Simulation summary

Calculations on Ca3Mn2N4 (C2/m) (spins alternating (010) planes) with r²SCAN yield a magnetization M of 0.00 μB per atom.